formula & symmetry & system & method & remark & result \\
\hline
CaGa2Al & Pnma & neutral Ga interstitial, 32-atom cell & HISS & - & average DOS within approximately ±0.4 eV of the Fermi level 0.186 states/eV per atom \\
BiInCs$_2$I$_6$ & R$\bar{3}$ & point defect Sb$_{\mathrm{Bi}}$, sublattice concentration 1/4 & r2SCAN & - & energy of substitution 0.55 eV \\
tetragonal NbCrN & P4/nmm & B on the N site (BN), 1-in-8 replacement & PBEsol & - & average DOS within approximately ±0.4 eV of the Fermi level 0.421 states/eV per atom \\
tetragonal ScRhAu$_2$ & I$\bar{4}$m2 & (100)-oriented surface, slab thickness = 6.1 Å & HSE06 & doubtful: it includes the strain energy of another functional's geometry & γ$_{surf}$ 1.61 J m⁻² \\
trigonal HfZrCN & P3m1 & - & PBEsol & - & average DOS within approximately ±0.4 eV of the Fermi level 0.233 states/eV per atom; isotropic shear modulus μ (Hill approximation) 185.2 GPa; modulus of elasticity (Hill average) 447.6 GPa; c$_{11}$ 496.6 GPa; c$_{12}$ 129.3 GPa; c$_{13}$ 145.1 GPa \\
tetragonal HfNbAu & P4/nmm & (100)-oriented surface, slab thickness = 3.4 Å & MS0 & - & work function Φ 3.73 eV \\
tetragonal YRuZn$_2$ & I4/mmm & Al on the Zn site (AlZn), 1-in-16 replacement & HSE06 & - & average DOS within approximately ±0.4 eV of the Fermi level 0.285 states/eV per atom \\
tetragonal PdCoSn$_4$ & P4/mmm & - & r2SCAN & - & cell parameter a 4.419 Å; c-axis length 6.439 Å; mass per unit volume 8.454 g cm⁻³; mean nearest-neighbour distance 2.701 Å; mean Co–neighbor distance (8 nearest neighbors) 2.684 Å \\
tetragonal HfTaC$_2$ & P4/nmm & (101)-oriented surface, slab thickness = 9.0 Å & HSE03 & doubtful: it includes the strain energy of another functional's geometry & γ$_{surf}$ 3.96 J m⁻² \\
tetragonal Ti$_2$TaNi$_2$Al$_5$ & P4/mbm & (100)-oriented surface, slab thickness = 12.9 Å & HSE12s & - & calculated electronic band gap 0.00 eV \\
WO3 & P-421m & Zn substituting for W, 1 in 8 & optB88-vdW & - & total spin magnetic moment of the cell 0.000 μB; highest spin moment of any atom 0.000 μB \\
monoclinic Ti$_8$C$_2$N$_3$ & C2/m & (110)-oriented surface, slab thickness = 15.3 Å & vdW-DF3-opt1 & - & average DOS within approximately ±0.2 eV of the Fermi level 0.750 states/eV per atom \\